Computed values

monoclinic BaCa2Zn2 (space group P21/m) | DFT-r2SCAN | mean Bader charge (Ba): 1.07 e | mean Bader charge (Ca): 1.17 e | mean Bader charge (Zn): -1.71 e
rhombohedral Rb3Mn2H9 (space group R-3c) | DFT-r2SCAN | mean Bader charge (Rb): 0.82 e | mean Bader charge (Mn): 1.14 e | mean Bader charge (H): -0.53 e
orthorhombic Y3Ga2Al (space group Pnma) | DFT-r2SCAN | mean Bader charge (Y): 1.49 e | mean Bader charge (Ga): -2.17 e | mean Bader charge (Al): -0.11 e
tetragonal Ba4Pd4Ga (space group P42/n) | DFT-r2SCAN | mean Bader charge (Ba): 1.13 e | mean Bader charge (Pd): -1.16 e | mean Bader charge (Ga): 0.11 e
Nb6IrPt (space group Pm-3) | DFT-r2SCAN | mean Bader charge (Nb): 0.73 e | mean Bader charge (Ir): -2.26 e | mean Bader charge (Pt): -2.14 e
tetragonal Ni3RuGa4 (space group P4/mmm) | DFT-r2SCAN | mean Bader charge (Ni): -0.32 e | mean Bader charge (Ru): -0.66 e | mean Bader charge (Ga): 0.40 e
orthorhombic BaBiSe3 (space group P212121) | r²SCAN+rVV10 | mean Bader charge (Ba): 1.45 e | mean Bader charge (Bi): 1.10 e | mean Bader charge (Se): -0.85 e
InI2 (space group Pnna) | r²SCAN+rVV10 | mean Bader charge (In): 0.91 e | mean Bader charge (I): -0.46 e
rhombohedral Cs3K2AuBi2 (space group R-3m) | r²SCAN+rVV10 | mean Bader charge (Cs): 0.67 e | mean Bader charge (K): 0.72 e | mean Bader charge (Au): -0.79 e | mean Bader charge (Bi): -1.33 e
orthorhombic Sc2Zn2In (space group Cmmm) | DFT-r2SCAN | mean Bader charge (Sc): 1.44 e | mean Bader charge (Zn): -0.87 e | mean Bader charge (In): -1.14 e
monoclinic Mn5VO12 (space group C2/m) | r²SCAN+U+rVV10 | mean Bader charge (Mn): 1.99 e | mean Bader charge (V): 2.22 e | mean Bader charge (O): -1.01 e
BaCaZn2Si2 (space group P-3m1) | DFT-r2SCAN | mean Bader charge (Ba): 1.24 e | mean Bader charge (Ca): 1.41 e | mean Bader charge (Zn): -0.18 e | mean Bader charge (Si): -1.14 e
Fe4Ni5Pt (space group C2/m) | DFT-r2SCAN | mean Bader charge (Fe): 0.45 e | mean Bader charge (Ni): -0.16 e | mean Bader charge (Pt): -0.99 e
CsGaH4 (space group Pnma) | DFT-r2SCAN | mean Bader charge (Cs): 0.85 e | mean Bader charge (Ga): 1.06 e | mean Bader charge (H): -0.48 e
Sc2Zn3Al (space group Fmmm) | DFT-r2SCAN | mean Bader charge (Sc): 1.46 e | mean Bader charge (Zn): -1.02 e | mean Bader charge (Al): 0.14 e
Sc(HPO4)(H2PO4)·H2O (space group P21/c) | DFT-r2SCAN | mean Bader charge (Sc): 2.22 e | mean Bader charge (H): 0.65 e | mean Bader charge (P): 3.89 e | mean Bader charge (O): -1.47 e
orthorhombic La5Ge4 (space group Pnma) | DFT-r2SCAN | mean Bader charge (La): 1.37 e | mean Bader charge (Ge): -1.72 e
tetragonal WFe2Ni9 (space group P4/mmm) | DFT-r2SCAN | mean Bader charge (W): 0.84 e | mean Bader charge (Fe): 0.53 e | mean Bader charge (Ni): -0.21 e
Bi2(SO4)3 (space group C2/c) | DFT-r2SCAN | mean Bader charge (Bi): 2.23 e | mean Bader charge (S): 4.08 e | mean Bader charge (O): -1.39 e
monoclinic Hf2NiSb (space group P21/m) | DFT-r2SCAN | mean Bader charge (Hf): 1.46 e | mean Bader charge (Ni): -1.56 e | mean Bader charge (Sb): -1.36 e
monoclinic Ba6AsPo2I3 (space group C2/m) | r²SCAN+rVV10 | mean Bader charge (Ba): 1.28 e | mean Bader charge (As): -1.98 e | mean Bader charge (Po): -1.45 e | mean Bader charge (I): -0.93 e
monoclinic FrCu3TiS4 (space group P21/m) | DFT-r2SCAN | mean Bader charge (Fr): 0.86 e | mean Bader charge (Cu): 0.47 e | mean Bader charge (Ti): 1.70 e | mean Bader charge (S): -1.00 e
orthorhombic MnPa6Cl15 (space group Fmm2) | r²SCAN+U+rVV10 | mean Bader charge (Mn): -1.59 e | mean Bader charge (Pa): 1.96 e | mean Bader charge (Cl): -0.68 e
tetragonal LiLa2Ni4Si3 (space group P-4m2) | DFT-r2SCAN | mean Bader charge (Li): 0.83 e | mean Bader charge (La): 1.48 e | mean Bader charge (Ni): -0.68 e | mean Bader charge (Si): -0.36 e
cubic MgZrAuZn (space group F-43m) | DFT-r2SCAN | mean Bader charge (Mg): 1.58 e | mean Bader charge (Zr): 1.51 e | mean Bader charge (Au): -2.17 e | mean Bader charge (Zn): -0.92 e
monoclinic BaY2Si3O10 (space group P21/m) | DFT-r2SCAN | mean Bader charge (Ba): 1.67 e | mean Bader charge (Y): 2.30 e | mean Bader charge (Si): 3.32 e | mean Bader charge (O): -1.62 e
AgCuPuO5 (space group C2/c) | r²SCAN+U | mean Bader charge (Ag): 0.81 e | mean Bader charge (Cu): 1.24 e | mean Bader charge (Pu): 2.76 e | mean Bader charge (O): -0.96 e
monoclinic NiRh3B2 (space group C2/m) | DFT-r2SCAN | mean Bader charge (Ni): 0.18 e | mean Bader charge (Rh): -0.13 e | mean Bader charge (B): 0.11 e
Cu5Ge (space group C2/m) | DFT-r2SCAN | mean Bader charge (Cu): 0.02 e | mean Bader charge (Ge): -0.08 e
tetragonal Y5Ag4Ga (space group P4/mmm) | DFT-r2SCAN | mean Bader charge (Y): 1.57 e | mean Bader charge (Ag): -1.57 e | mean Bader charge (Ga): -1.58 e
BaHfRuO6 (space group P312) | DFT-r2SCAN | mean Bader charge (Ba): 1.71 e | mean Bader charge (Hf): 2.68 e | mean Bader charge (Ru): 2.26 e | mean Bader charge (O): -1.11 e
hexagonal ScRhZn (space group P-62m) | DFT-r2SCAN | mean Bader charge (Sc): 1.56 e | mean Bader charge (Rh): -1.41 e | mean Bader charge (Zn): -0.14 e